DFT results

Q: What does RPBE on r²SCAN geometries give for solute Ta atoms in hafnium(IV) carbide (Fm3̄m) (element-rich limits at μi = μi(pure element) or where a vacancy formation energy reaches zero, other compounds neglected) (remark: the same calculation in r2SCAN missed its lab check)?
A: The equilibrium activation energy for diffusion by the Hf vacancy mechanism, relative to its most stable site (Hf-rich limit) is 13.26 eV and the equilibrium activation energy Q for diffusion via Hf vacancies in the C-rich limit, measured from its lowest-energy site is 12.14 eV.